According to HSE06, Tc_Si in zinc-blende SiGe (space group F-43m) (an ordered alloy, charge 0, spin 1/2, about D2d symmetry, nucleus: Ge with 4 Si at 2.40 to 2.41 Å, 6.06 Å from the atom with the most spin, mean of 8 alike) (remark: the isotropic part lacks core polarization) has a smallest-magnitude principal value of the ⁷³Ge hyperfine tensor of 0.30 MHz, a ⁷³Ge hyperfine principal value A_2 (ordered by magnitude) of 0.30 MHz and a principal component of A(⁷³Ge) with the largest absolute value of 0.76 MHz. At the HSE06 level, Y on Ge's site next to Y on Ge's site in alpha-quartz GeO2 (space group P3121) (charge -1, spin 1/2, about C1 symmetry, nucleus: Ge with 5 O at 1.78 to 1.93 Å, 1.81 Å from the atom with the most spin) (remark: this charge is never the stable one; the isotropic part lacks core polarization) shows a smallest-magnitude principal value of the ⁷³Ge hyperfine tensor of 23.1 MHz, a ⁷³Ge hyperfine principal value A_2 (ordered by magnitude) of 23.7 MHz and a principal component of A(⁷³Ge) with the largest absolute value of 24.4 MHz. At the HSE06 level, the (Bi_Ge–P_Ge) defect complex in Ge (at the measured lattice, charge +1, spin 1/2, about Cs symmetry, nucleus: Ge with 4 Ge at 2.44 to 2.45 Å, 5.95 Å from the atom with the most spin, mean of 2 alike) (remark: this charge is never the stable one; the isotropic part lacks core polarization) shows a smallest-magnitude principal value of the ⁷³Ge hyperfine tensor of -11.8 MHz, a ⁷³Ge hyperfine principal value A_2 (ordered by magnitude) of -12.0 MHz and a principal component of A(⁷³Ge) with the largest absolute value of -13.0 MHz.